{"compound": "an isolated pair of neutral H and Sb atoms", "system": "lowest electronic state found, head-on collision, by centre-of-mass energy", "method": "scalar-relativistic PBE0", "remark": "not checked against measurements", "closest-approach distance at 1000 eV [Å]": 0.204, "closest-approach distance at 3000 eV [Å]": 0.109}